## Sn3Pd2RhY2La [Amm2, orthorhombic], (010)-oriented surface, 6.5 Å thick film
HSE06 results
remark: doubtful: it includes the strain energy of another functional's geometry
surface energy: 1.29 J m-2

## BaCa2Sn [Cmcm], (001) surface, 9.0 Å film
HSE06 results
remark: doubtful: it includes the strain energy of another functional's geometry
surface energy: 0.60 J m-2

## IrNi5 [Cm], (010) surface, 5.1 Å film
r2SCAN results
surface energy: 2.49 J m-2

## WTi3C4 [I4/mmm], (100) surface, 6.4 Å film
HSE12s results
remark: doubtful: it includes the strain energy of another functional's geometry
surface energy: 1.73 J m-2

## Hf8C2N3 [C2/m, monoclinic], (110)-oriented surface, 11.0 Å thick film
HISS results
remark: doubtful: it includes the strain energy of another functional's geometry
surface energy: 2.40 J m-2

## Al2GaAsSb2 [Cm, monoclinic], (010)-oriented surface, 4.2 Å thick film
N12 results
surface energy: 0.45 J m-2

## La3RhIn3Sn2 intermetallic [P-62m, hexagonal], (10-10)-oriented surface, 19.9 Å thick film
PBEsol results
surface energy: 0.87 J m-2

## Cu2HfS3 (copper hafnium sulfide) [P21/m, monoclinic], (100)-oriented surface, 18.1 Å thick film
HSE06 results
surface energy: 0.26 J m-2